{"formula": "gaseous PdCp", "case": "name: (cyclopentadienyl)palladium", "xc": "binary-encounter-Bethe (BEB) theory on Hartree-Fock orbitals with an ωB97M-V threshold", "remark": "not checked against measurements; Hartree-Fock's electronic state may differ from DFT's; a structure keeps a stray imaginary mode", "maximum total electron-impact ionization cross section [Å²]": 17.1, "electron kinetic energy at the ionisation cross-section peak (E_peak) [eV]": 74}
{"formula": "gaseous SO2F2", "case": "name: sulfuryl fluoride", "xc": "binary-encounter-Bethe (BEB) theory on Hartree-Fock orbitals with an ωB97M-V threshold", "remark": "not checked against measurements", "maximum total electron-impact ionization cross section [Å²]": 6.19, "electron kinetic energy at the ionisation cross-section peak (E_peak) [eV]": 116}
{"formula": "gaseous Hf(NMe2)", "case": "name: (dimethylamido)hafnium", "xc": "binary-encounter-Bethe (BEB) theory on Hartree-Fock orbitals with an ωB97M-V threshold", "remark": "not checked against measurements; Hartree-Fock's electronic state may differ from DFT's", "maximum total electron-impact ionization cross section [Å²]": 14.1, "electron kinetic energy at the ionisation cross-section peak (E_peak) [eV]": 60}
{"formula": "gaseous SiBr(OMe)", "case": "name: bromo(methoxo)silicon", "xc": "binary-encounter-Bethe (BEB) theory on Hartree-Fock orbitals with an ωB97M-V threshold", "remark": "not checked against measurements", "maximum total electron-impact ionization cross section [Å²]": 11.2, "electron kinetic energy at the ionisation cross-section peak (E_peak) [eV]": 68}
{"formula": "gaseous SiH3SiH", "case": "name: silylsilylene", "xc": "binary-encounter-Bethe (BEB) theory on Hartree-Fock orbitals with an ωB97M-V threshold", "remark": "not checked against measurements", "maximum total electron-impact ionization cross section [Å²]": 9.05, "electron kinetic energy at the ionisation cross-section peak (E_peak) [eV]": 54}
{"formula": "gaseous Mo(NtBu)2Cl", "case": "name: bis(tert-butylimido)chloromolybdenum", "xc": "binary-encounter-Bethe (BEB) theory on Hartree-Fock orbitals with an ωB97M-V threshold", "remark": "not checked against measurements; Hartree-Fock's electronic state may differ from DFT's", "maximum total electron-impact ionization cross section [Å²]": 31.5, "electron kinetic energy at the ionisation cross-section peak (E_peak) [eV]": 76}
{"formula": "gaseous Hf(NH2)", "case": "name: amidohafnium", "xc": "binary-encounter-Bethe (BEB) theory on Hartree-Fock orbitals with an ωB97M-V threshold", "remark": "not checked against measurements; its ionization threshold is unsure; Hartree-Fock's electronic state may differ from DFT's", "maximum total electron-impact ionization cross section [Å²]": 9.12, "electron kinetic energy at the ionisation cross-section peak (E_peak) [eV]": 52}
{"formula": "gaseous Si(SiCl3)Cl2", "case": "name: dichloro(trichlorosilyl)silicon", "xc": "binary-encounter-Bethe (BEB) theory on Hartree-Fock orbitals with an ωB97M-V threshold", "remark": "not checked against measurements", "maximum total electron-impact ionization cross section [Å²]": 19.9, "electron kinetic energy at the ionisation cross-section peak (E_peak) [eV]": 70}
{"formula": "gaseous Ir(OH)", "case": "name: hydroxoiridium", "xc": "binary-encounter-Bethe (BEB) theory on Hartree-Fock orbitals with an ωB97M-V threshold", "remark": "not checked against measurements; its ionization threshold is unsure; Hartree-Fock's electronic state may differ from DFT's", "maximum total electron-impact ionization cross section [Å²]": 8.16, "electron kinetic energy at the ionisation cross-section peak (E_peak) [eV]": 77}
{"formula": "gaseous W(CO)5(OH2)", "case": "name: aquapentacarbonyltungsten", "xc": "binary-encounter-Bethe (BEB) theory on Hartree-Fock orbitals with an ωB97M-V threshold", "remark": "not checked against measurements; its ionization threshold is unsure; Hartree-Fock's electronic state may differ from DFT's", "maximum total electron-impact ionization cross section [Å²]": 21.1, "electron kinetic energy at the ionisation cross-section peak (E_peak) [eV]": 87}
{"formula": "gaseous LaOF", "case": "name: fluorooxolanthanum", "xc": "binary-encounter-Bethe (BEB) theory on Hartree-Fock orbitals with an ωB97M-V threshold", "remark": "not checked against measurements; Hartree-Fock's electronic state may differ from DFT's", "maximum total electron-impact ionization cross section [Å²]": 8.16, "electron kinetic energy at the ionisation cross-section peak (E_peak) [eV]": 86}
{"formula": "gaseous TaCl4(OMe)", "case": "name: tetrachloro(methoxo)tantalum", "xc": "binary-encounter-Bethe (BEB) theory on Hartree-Fock orbitals with an ωB97M-V threshold", "remark": "not checked against measurements; Hartree-Fock's electronic state may differ from DFT's", "maximum total electron-impact ionization cross section [Å²]": 19.3, "electron kinetic energy at the ionisation cross-section peak (E_peak) [eV]": 76}